DFT results

1. orthorhombic Cu5P in Cmmm: r2SCAN meta-GGA maximum ρλ over the transport axes 10.9 ×10⁻¹⁶ Ω m²
2. tetragonal TlCu2MnS4 in I-42m: r2SCAN meta-GGA maximum ρλ over the transport axes 36.3 ×10⁻¹⁶ Ω m², transport spin polarisation 100 %
3. tetragonal YCu4In8 in I4/mmm: r2SCAN meta-GGA maximum ρλ over the transport axes 16.2 ×10⁻¹⁶ Ω m²
4. tetragonal Sc2ZrRu5B2 in P4/mbm: r2SCAN meta-GGA maximum ρλ over the transport axes 23.6 ×10⁻¹⁶ Ω m²
5. Rh3SnTe5 in P2/m: r2SCAN meta-GGA maximum ρλ over the transport axes 94.0 ×10⁻¹⁶ Ω m²
6. orthorhombic CaAg6Zn6 in Immm: r2SCAN meta-GGA maximum ρλ over the transport axes 13.2 ×10⁻¹⁶ Ω m²
7. orthorhombic CaSn2Te4 in Cmcm: r²SCAN+rVV10 maximum ρλ over the transport axes 821 ×10⁻¹⁶ Ω m²
8. tetragonal Ba2Pd3InSb4 in P-4m2: r²SCAN+rVV10 maximum ρλ over the transport axes 69.1 ×10⁻¹⁶ Ω m²
9. monoclinic TiPdAu4 in P21/m: r2SCAN meta-GGA maximum ρλ over the transport axes 31.8 ×10⁻¹⁶ Ω m²
10. monoclinic Ag2SbAsTe4 in P2/m: r²SCAN+rVV10 maximum ρλ over the transport axes 32.7 ×10⁻¹⁶ Ω m²
11. monoclinic Y4ScS7 in Cm: r2SCAN meta-GGA maximum ρλ over the transport axes 401 ×10⁻¹⁶ Ω m²
12. trigonal NiPt2 in P-3m1: r2SCAN meta-GGA maximum ρλ over the transport axes 38.3 ×10⁻¹⁶ Ω m²
13. orthorhombic Y2RhSe in Cmcm: r2SCAN meta-GGA maximum ρλ over the transport axes 55.6 ×10⁻¹⁶ Ω m²
14. monoclinic SrCa4Ga2 in P21/m: r2SCAN meta-GGA maximum ρλ over the transport axes 112 ×10⁻¹⁶ Ω m², transport spin polarisation 27 %
15. orthorhombic Pu2Pt in Pnma: r2SCAN meta-GGA maximum ρλ over the transport axes 34.7 ×10⁻¹⁶ Ω m², transport spin polarisation -47 %
16. tetragonal Y2ScAgO in P4/mmm: r2SCAN meta-GGA maximum ρλ over the transport axes 20.6 ×10⁻¹⁶ Ω m²
17. monoclinic PtInGe in C2/m: r2SCAN meta-GGA maximum ρλ over the transport axes 20.0 ×10⁻¹⁶ Ω m²
18. monoclinic ZrFe3Zn9 in C2/m: r2SCAN meta-GGA maximum ρλ over the transport axes 23.9 ×10⁻¹⁶ Ω m², transport spin polarisation -3 %
19. orthorhombic MgRh3Sn2 in Cmmm: r2SCAN meta-GGA maximum ρλ over the transport axes 29.4 ×10⁻¹⁶ Ω m²
20. tetragonal Tb2Os3Si5 in P4/mnc: r2SCAN meta-GGA maximum ρλ over the transport axes 63.6 ×10⁻¹⁶ Ω m²
21. CuSn in Pnma: r2SCAN meta-GGA maximum ρλ over the transport axes 15.3 ×10⁻¹⁶ Ω m²
22. ScAsSe in I4/mmm: r2SCAN meta-GGA maximum ρλ over the transport axes 609 ×10⁻¹⁶ Ω m²
23. orthorhombic TaCoNi14 in Amm2: r2SCAN meta-GGA maximum ρλ over the transport axes 15.5 ×10⁻¹⁶ Ω m², transport spin polarisation 23 %
24. tetragonal HfPd14Zn in P4/mmm: r2SCAN meta-GGA maximum ρλ over the transport axes 13.4 ×10⁻¹⁶ Ω m²